Calculated properties

DD-r2SCAN predicts that a defect pair of a substitutional Mg impurity at the Si site and a substitutional vanadium impurity at the Si site in 4H-SiC (ground-state structure at each charge state q) (remark: not checked against measurements) has a lowest of the three principal elastic dipole components, charge -2, Fermi level pinned to the VBM (positive = lattice dilation) of 12.0 eV, an intermediate principal value of the force dipole tensor (elastic dipole, positive for dilation of the crystal) in the -2 charge state, E$_{F}$ at the valence band top of 18.6 eV and a highest elastic dipole principal value for the defect with charge -2, Fermi level at the top of the valence band (expansion positive) of 22.1 eV.

HISS predicts that O_i point defect near the interface of a-HfO$_{2}$ on a-InGa$_{3}$Zn$_{2}$O$_{8}$ (d = 0.2 Å from interface 1 (a-InGa$_{3}$Zn$_{2}$O$_{8}$ side), Hf_1O_1Zn_1 neighbour shell at q = 0, Hf_1In_1Zn_1 at q = -2) (remark: one site in one model; shallow levels aren't counted; includes a wider rearrangement of the stack; the defect moves or rebonds away from this site; its depth differs with its charge) has a q(E$_{F}$ = E$_{VBM}$), a-InGa$_{3}$Zn$_{2}$O$_{8}$ of 0.00 e and a most stable charge state when E$_{F}$ lies at the CBM of a-InGa$_{3}$Zn$_{2}$O$_{8}$ of -2 e.

r2SCAN+rVV10 gives the reaction N-H* + SiH2(NEt2)2 → N-SiH2(NEt2)* + HNEt2 (first ligand exchange) on (10$\bar{1}$0)-oriented AlN functionalized with a single NH$_{2}$ at every surface Al site and a single H at every surface N site (simulation box cross-sectional area: 0.93 nm2) a Δμ$_{z}$ per cell (z outward, surface after the step minus surface before, any gaseous product removed) of -0.03 e Å.

LAK with a full core hole on r2SCAN geometries gives an O atom (neighbours Ga at 1.82 Å (which has 4 O), Ga at 1.89 Å (4 O), Ga at 1.91 Å (4 O); 2.5 Å from the defect) at an O vacancy (charge +2; the missing O was bonded to 2 Ga and 2 Zn; nearest metals Zn at 2.1 Å, Ga at 2.2 Å, Ga at 2.5 Å, Zn at 2.6 Å and Zn at 3.1 Å) in amorphous gallium zinc oxide with an atomic Ga:Zn ratio of 1:2 (broadening = 1 eV, energy calibrated to expt. ZnO peak) (remark: such values missed their lab check; a learned potential made the glass; includes a lasting rearrangement of the glass) an O K-edge absorption onset at a cross section of 0.25 Mb of 532.63 eV, an O K-edge XAS centroid (528–548 eV) of 539.01 eV, a position of the 1st of 2 absorption peaks at the O K edge of 534.0 eV and an O K-edge absorption peak energy (2nd of 2 peaks) of 544.6 eV.

transition-state theory with Eckart tunneling on ωB97M-V//ωB97X-D3(BJ) gives the gas-phase silylation reaction SnCl$_{4}$ + Si$_{2}$Cl$_{6}$ → Sn(SiCl$_{3}$)Cl$_{3}$ + SiCl$_{4}$ (remark: not checked against measurements) a log10 of the high-pressure-limit rate constant (cm³ molecule⁻¹ s⁻¹) at 100 °C of -52.4, a log10 of the high-pressure-limit rate constant (cm³ molecule⁻¹ s⁻¹) at 200 °C of -44.6, a log10 of the high-pressure-limit rate constant (cm³ molecule⁻¹ s⁻¹) at 300 °C of -39.4 and a log10 of the high-pressure-limit rate constant (cm³ molecule⁻¹ s⁻¹) at 400 °C of -35.8.

HSE06 ΔSCF on r2SCAN+rVV10 geometries gives a C atom (bonded to H and 2 C, and to Ti of the surface; one of 2 alike) of intact adsorbed MgCp2 on TiO$_{2}$(101) (anatase, clean surface) (surface concentration Γ = 0.86 nm⁻²) (remark: not checked against measurements; partly dissociated, with a bond stretched by over 18%) a C 1s core-level shift (CLS) referenced to the C atom with H, 2 C and Mg neighbors in an isolated MgCp2 molecule of -1.32 eV.

HISS predicts that a S–H defect pair (S$_\text{O}$–H$_\text{i}$) in quartz (SiO$_{2}$) (P3$_{2}$21) (spin state with total moment 0 μB for defect charge +1 and 1 μB for defect charge 0, metastable form of the defect at charge 0) (remark: a lower electronic state was found; one charge is never the lowest (negative U); such values missed their lab check) has an E$_{em}$^vert (e⁻ capture, initial q = +1) of 0.16 eV, a vertical excitation energy from the defect level to the CBM, initial charge state 0 of 7.28 eV, an E$_{em}$ for hole capture at q = 0 (vertical, if radiative) of 1.70 eV and a vertical photoionization energy for hole emission from charge state +1 of 8.82 eV.

r2SCAN on HSE06 geometries predicts that a B–Te defect pair (BSi–TeSi) in Si (charge 0, spin 1/2, about Cs symmetry, nucleus: Si with 4 Si at 2.35 to 2.36 Å, 5.78 Å from the atom with the most spin, mean of 4 alike) (remark: the cell is far too small for this state; sensitive to the k-mesh; the isotropic part lacks core polarization) has an isotropic hyperfine constant a(²⁹Si) of -18.4 MHz and a ²⁹Si anisotropic hyperfine parameter b (with A∥ = a + 2b) of -0.28 MHz.

HSE06 ΔSCF on r2SCAN+rVV10 geometries predicts that an F atom (in F5Mo; bonded to Mo, and to 2 La of the surface; F-Mo 1.93 Å, F-surface La 2.84 to 2.87 Å; one of 2 alike) of reacted MoF6 (split into F5MoO (with O from the slab, on La) and F (on La)) on bare (0001)-oriented slab of hexagonal La$_{2}$O$_{3}$ (surface concentration Γ = 0.83 nm⁻²) (remark: its lab check passed, but had no case like this; other products may be lower; a little less sure, as it converged slowly) has a F 1s binding energy (referenced to the vacuum level of the adsorbate-free surface, calibrated to one measured line) of 690.97 eV.

PBE0-D3(BJ)/SMD//B3LYP-D4 predicts that the reaction of the OH⁻ anion with In(OH)$_{2}$(H$_{2}$O)–AsH$_{2}$ (model compound for InAs) that cleaves the In–As linkage in water (+2 explicit H2O, [etchant] = 1 mol/L, alternative to the lowest-barrier path, hydrolytic) (remark: this method missed its lab check; a structure keeps a stray imaginary mode; the vibrations don't confirm a saddle; the metal has fewer neighbors than in many solids, so may react far more easily than its film; the metal may hold too few waters; ωB97M-V's barriers on metals are below measured ones) has a maximum Gibbs energy rise from the reactants or any minimum to a later transition state at 25 °C of 132.1 kJ/mol.

r2SCAN ΔSCF predicts that an O atom (neighbours Ga at 1.93 Å (which has 4 O), Ga at 1.94 Å (4 O), Zn at 2.03 Å (4 O), Ga at 2.09 Å (5 O); 3.52 Å from the defect) at an O vacancy holding one H (charge +1; as H on metal; the missing O was bonded to 3 Ga; nearest metals Ga at 1.6 Å, Ga at 2.7 Å, Ga at 3.2 Å, Ga at 3.4 Å and Zn at 3.4 Å) in amorphous Ga-Zn oxide (Ga:Zn = 2:1) (remark: not checked against measurements; a learned potential made the glass; without the cell's charged background, about 0.2 eV higher per unit of positive charge) has an O 1s chemical shift in binding energy, referenced to the average of all O sites in the defect-free film of 0.10 eV.

TASK gives V_Si near the interface of HfO$_{2}$ over SiO$_{2}$ on Si(110) (2.7 Å into the Si from interface 4, the lower (110) face of Si against SiO2, at a site bonded to 4 Si) (remark: one site in one model; a nearby site is lower; a lower state of another sort isn't counted; the same calculation in HSE06 missed its lab check) a Hubbard U of the defect level, U_eff, with q = -1 as the middle charge state of 0.51 eV.

r2SCAN+rVV10 gives the band of the bend of CH bonded to two C and Ir (the 6th highest in wavenumber of 6 such; 3 modes per cell) at the reacting site after the step RuCp2 → Ru(C5H5)* + C5H5* on Ir(111), with a quarter layer of O in fcc hollows (2×2) (1.0 nm² cell) (remark: such values missed their lab check in r2SCAN+rVV10; the product may have lower forms) an ω$_{harm}$ (lowest mode of the band) of 851 1/cm and a max. harmonic freq. in the band of 873 1/cm.

rev-vdW-DF2 predicts that the reaction Al(CH3)2Cl* → Al(CH3)Cl* + CH3* on Al/Sc-terminated Al3Sc(111) precovered with 3.0 (Cp) per nm² (2.03 nm² cell) (remark: this method missed its lab check on clean surfaces' barriers; the surface itself rearranges; may include a further rebuilding of the surface; the clean surface's cell may differ in width) has a ΔE$_{a}$,app (covered − clean), with gas-phase reference states of 0.95 eV.

PBEsol ΔSCF on r2SCAN+rVV10 geometries gives a Cl atom (bonded to Al, and to Ni of the surface) of intact adsorbed AlMeCl2 on bare (010) surface of NiSi (space group Pnma, b < a and b < c) (surface concentration Γ = 0.89 nm⁻²) (remark: its lab check passed, but had no case like this; the thin slab distorts; the surface is metastable, as it has a lower form; at best metastable, as a reacted form is lower) an E$_{B}$(Cl 2p3/2) (E$_{F}$ = 0, calibrated to one experimental line) of 198.98 eV.

r2SCAN+rVV10 gives the ZrN(100)-supported Ta_6 cluster (bare support) (putative global minimum, unreacted with the surface) (remark: this method missed its lab check; a larger cell may hold a lower, longer shape) a per-atom dissociation energy of the supported cluster into isolated adatoms of 1.86 eV, a ΔE per atom relative to bulk metal of 1.63 eV, an E$_{b}$ = (E$_{slab}$ + n E$_{atom}$ − E$_{cluster}$/slab)/n of 6.68 eV, an E$_{frag}$ (4 + 2 atoms, fragments adsorbed) of 2.15 eV and an E$_{frag}$ (3 + 3 atoms, fragments adsorbed) of 3.78 eV.

binary-encounter-Bethe (BEB) theory on G0W0 levels//ωB97X-D3(BJ) gives gaseous (CH2SiH2)3 (name: 1,3,5-trisilacyclohexane) (remark: not checked against measurements) a 100 eV total electron ionisation (EI) cross-section of 19.7 Å², a 200 eV total electron ionisation (EI) cross-section of 14.9 Å², a 500 eV total electron ionisation (EI) cross-section of 8.35 Å² and a 1000 eV total electron ionisation (EI) cross-section of 4.97 Å².

HSE06 on r2SCAN geometries predicts that an O atom (bonded to 1 Ga and 2 Zn; to 1 In, 1 Ga and 2 Zn without the defect; 3.56 Å from the defect) at an O vacancy holding one H (charge -1; as H on metal; the missing O was bonded to 2 In and 1 Zn; nearest metals In at 1.8 Å, In at 1.9 Å, Zn at 2.2 Å, Ga at 2.8 Å and Ga at 3.0 Å) in InGaZnO$_{4}$ (amorphous) (remark: such values missed their lab check; a learned potential made the glass; the structure isn't a minimum in HSE06; it may ionize in a larger cell; metals trap two of the electrons, and in HSE06 such forms are almost never as stable as charge +1; the sign means little, as η is near 1) has a ¹⁷O NMR quadrupolar coupling parameter C_Q of 3.50 MHz.

HSE06-D3//r2SCAN+rVV10 predicts that dicobalt hexacarbonyl tert-butylacetylene adsorbed on Si0.5Ge0.5(100), with OH on each dimer's Si and H on its Ge, on alternate sides of the row (molecularly adsorbed at 0.41 per nm²) (remark: not checked against measurements; one random arrangement of the alloy) has an adsorption energy E$_{ads}$ (negative = exothermic) of -0.87 eV.

PBEsol on HSE06 geometries gives a Fe–Si defect pair (FeGa–SiGa) in GaN (charge +1, spin 5/2, about C1 symmetry, nucleus: Ga with 4 N at 1.94 to 1.96 Å, 3.18 Å from the atom with the most spin) a C$_{Q}$(⁶⁹Ga) of 5.82 MHz and a local spin population from Voronoi analysis of 0.014 electrons.

PBEsol ΔSCF on r2SCAN+rVV10 geometries gives a surface Ga atom (bonded to 3 As, and to N of the adsorbate; 0.4 Å below the adsorbate-free surface's top heavy atom) beside intact adsorbed HNMe2 on bare GaAs(110) (coverage 0.74 per nm²) (remark: its lab check passed, but had no case like this; its calibration, in a metal, may not carry over) a Ga 2p3/2 binding energy (referenced to the vacuum level of the adsorbate-free surface, calibrated to one measured line) of 1121.71 eV.

rev-vdW-DF2 predicts that gaseous Mg(C13H19N2)2 (C13H19N2 has SMILES CC(C)N=c1cccccc1[N-]C(C)C) (from the crystal with space group P21/c, Z = 4 per primitive cell) has an electric dipole moment of 0.31 D and an average Mg-N bond distance of 2.049 angstrom.

dielectric-dependent r2SCAN hybrid on r2SCAN geometries predicts that N on Te's site at the Cd core of the 30° Shockley partial in CdTe (F$\bar{4}$3m) (Burgers vector 1/6⟨112⟩, line along ⟨110⟩, glide plane (111), core structure: glide set, unreconstructed, one defect per 18.5 Å of line) (remark: the same calculation in r2SCAN missed its lab check in Si; includes the potential of a charged line, which depends on the cell) has a binding energy to the dislocation in charge state -1 (positive = attractive) of 0.74 eV.

HISS + one-dimensional multiphonon theory with HSE06 coupling predicts that a substitutional Pd impurity at the Zr site (PdZr) in monoclinic ZrO$_{2}$ (P2$_{1}$/c) (spin state with total moment 2 μB for defect charge +2 and 1 μB for defect charge +1, metastable form of the defect at charge +1) (remark: the same atoms are lower as another defect; the host also self-traps holes; such values missed their lab check badly, and real capture can be far faster) has a σ$_{p}$ (direct multiphonon, 300 K, q = +1) of 2.4e-17 cm².